Simulation summary

- gas-phase dissociative electron attachment e⁻ + Zn(OMe)2 → Zn(OMe)⁻ + OCH3: B2GP-PLYP-D3(BJ)//ωB97X-D3(BJ) (remark: not checked against measurements) thermochemical onset at 0 K 1.92 eV
- TaN (P-6m2), freestanding 0.72-nm-thick (0001)-oriented thin film, 5 atomic planes, Ta termination on each side, ordered Cl adsorption on the top surface at 6.7 atoms nm⁻², [11-20] transport at 300 K: RPBE on rescaled r2SCAN geometries (remark: not checked against measurements; a slightly lower magnetic state may exist; the adsorbed atoms are so close that they probably repel and overlap) ballistic conductance per unit width 4.59 G₀/nm, area-specific ballistic conductance G_bal/A 0.488 ×10¹⁵ S/m², ballistic conductance per area normalized to the bulk value 11.8, σ/σ_bulk in the constant relaxation time approximation with τ = τ_bulk 9.66